hcp Re (space group P63/mmc), +1.5% biaxial strain in the (10-10) plane by EAM (force field) → strain energy per atom 13.11 meV/atom, average in-plane normal stress (+ tensile, − compressive) 9.399 GPa
LiGa (space group Fd-3m), -3% biaxial strain in the (001) plane, other dimensions held by MACE-MPA-0 (machine-learned potential) → strain energy per atom 8.281 meV/atom, average in-plane normal stress (+ tensile, − compressive) -3.149 GPa
beta-CuPd, -1.2% equibiaxial strain in (001) by SevenNet-0 (machine-learned potential) → strain energy per atom -0.288 meV/atom, average in-plane normal stress (+ tensile, − compressive) 0.299 GPa
NaInSe2 (space group R-3m), -2.4% biaxial strain in the (0001) plane by SevenNet-l3i5 (machine-learned potential) → strain energy per atom 8.352 meV/atom, average in-plane normal stress (+ tensile, − compressive) -2.321 GPa
hexagonal close-packed magnesium, -3% equibiaxial strain in (0001) by DFT (PBE) (remark: doubtful) → strain energy per atom 5.577 meV/atom
bcc vanadium, +0.5% [001] uniaxial strain by PET-OMat-S (machine-learned potential) → strain energy per atom 0.139 meV/atom, σ (uniaxial, tension positive) 0.680 GPa
zinc-blende gallium arsenide, +2.25% [110]/[001] shear strain by PBE+D3 → strain energy per atom 2.023 meV/atom, shear stress τ 1.177 GPa
sphalerite (zinc sulfide), +2% biaxial strain in (001), no Poisson relaxation by DFT (PBE) → strain energy per atom 6.486 meV/atom, average in-plane normal stress (+ tensile, − compressive) 2.847 GPa
zinc-blende ZnO, -4.5% strain along [111], no Poisson relaxation by DFT (PBEsol) → strain energy per atom 19.27 meV/atom, σ (uniaxial, tension positive) -10.30 GPa
CaMg₂N₂ (calcium magnesium nitride) (space group #164), -0.8% equibiaxial strain in (0001) by PET-OMat-S+D3(BJ) (machine-learned potential) → strain energy per atom 1.330 meV/atom, average in-plane normal stress (+ tensile, − compressive) -2.111 GPa
Ba2N (space group R-3m), +1.2% biaxial strain in the (0001) plane by MACE-MPA-0 (machine-learned potential) → strain energy per atom 2.065 meV/atom, average in-plane normal stress (+ tensile, − compressive) 0.757 GPa
epsilon-tantalum nitride (space group #189), +3% [11-20]/[1-100] shear strain by PET-OMat-S (machine-learned potential) → strain energy per atom 5.232 meV/atom, shear stress τ 4.645 GPa
NaCl-type barium sulfide, -2% equibiaxial strain in (001) by PET-OMAD-S (machine-learned potential) → strain energy per atom 9.445 meV/atom, average in-plane normal stress (+ tensile, − compressive) -2.508 GPa
delafossite silver indium oxide (space group #166), +4.5% biaxial strain in (0001), no Poisson relaxation by DFT (PBE) → strain energy per atom 36.40 meV/atom, average in-plane normal stress (+ tensile, − compressive) 8.074 GPa
Al₃P₂Sb (space group #119), +1.6% biaxial strain in (001), no Poisson relaxation by DFT (PBEsol) → strain energy per atom 5.801 meV/atom, average in-plane normal stress (+ tensile, − compressive) 2.485 GPa
rock-salt scandium nitride, +0.75% equibiaxial strain in (001) by SevenNet-l3i5 (machine-learned potential) → strain energy per atom 1.638 meV/atom, average in-plane normal stress (+ tensile, − compressive) 2.985 GPa
zinc-blende aluminum phosphide, +1% equibiaxial strain in (001) by GFN1-xTB (tight binding) → strain energy per atom 1.323 meV/atom, average in-plane normal stress (+ tensile, − compressive) 0.941 GPa
alpha-LiAlO2 (space group R-3m), -0.8% biaxial strain in the (11-20) plane by DFT (r2SCAN) → strain energy per atom 1.483 meV/atom, average in-plane normal stress (+ tensile, − compressive) -3.106 GPa
ordered Ge₀.₇₅Si₀.₂₅ (space group #156), -4.5% biaxial strain in (0001), no Poisson relaxation by DFT (PBEsol) → strain energy per atom 60.07 meV/atom, average in-plane normal stress (+ tensile, − compressive) -10.68 GPa
ordered In₀.₅Al₀.₅N (space group #156), -1.2% equibiaxial strain in (10-10) by DFT (PBE) → strain energy per atom 3.648 meV/atom, average in-plane normal stress (+ tensile, − compressive) -3.682 GPa
NaNCO (space group #160), -0.75% equibiaxial strain in (0001) by MACE-MPA-0 (machine-learned potential) → strain energy per atom 0.216 meV/atom, average in-plane normal stress (+ tensile, − compressive) -0.309 GPa
NiSi₃P₄ (space group #121), -3% equibiaxial strain in (001) by PET-OMat-S+D3(BJ) (machine-learned potential) → strain energy per atom 13.65 meV/atom, average in-plane normal stress (+ tensile, − compressive) -4.424 GPa
cubic boron arsenide (space group #216), +1.6% biaxial strain in (111), no Poisson relaxation by PET-OMat-S (machine-learned potential) → strain energy per atom 7.307 meV/atom, average in-plane normal stress (+ tensile, − compressive) 5.077 GPa
MgGeN₂ (magnesium germanium nitride) (space group #166), -0.8% [0001] uniaxial strain by DFT (PBE) → strain energy per atom 0.843 meV/atom, σ (uniaxial, tension positive) -3.261 GPa
ordered Ge₀.₂₅Si₀.₇₅ (space group #42), +2% strain along [100], no Poisson relaxation by GFN1-xTB (tight binding) → strain energy per atom 4.084 meV/atom, σ (uniaxial, tension positive) 2.692 GPa
Zn₂SrSb₂ (space group #164), +4.5% equibiaxial strain in (0001) by DFT (r2SCAN) → strain energy per atom 30.99 meV/atom, average in-plane normal stress (+ tensile, − compressive) 3.695 GPa
LiInO₂ (lithium indium oxide) (space group #141), +2% biaxial strain in (001), no Poisson relaxation by PBE+D3 → strain energy per atom 7.280 meV/atom, average in-plane normal stress (+ tensile, − compressive) 5.263 GPa
rock-salt hafnium nitride, +2% equibiaxial strain in (001) by SevenNet-0 (machine-learned potential) → strain energy per atom 14.07 meV/atom, average in-plane normal stress (+ tensile, − compressive) 9.254 GPa
Be (space group P63/mmc), -2.4% uniaxial strain along [0001] by MACE-MPA-0 (machine-learned potential) → strain energy per atom 4.684 meV/atom, σ (uniaxial, tension positive) -8.224 GPa
hexagonal diamond Si (space group P63/mmc), +2.4% uniaxial strain along [11-20] by PET-OMAD-S (machine-learned potential) → strain energy per atom 4.222 meV/atom, σ (uniaxial, tension positive) 2.810 GPa
Au (space group Fm-3m), +1% biaxial strain in the (001) plane by PW91 (remark: doubtful) → strain energy per atom -0.469 meV/atom
CuAu-I Ga₀.₅Al₀.₅As, +1.6% [001] uniaxial strain by GFN1-xTB (tight binding) → strain energy per atom 0.951 meV/atom, σ (uniaxial, tension positive) 0.852 GPa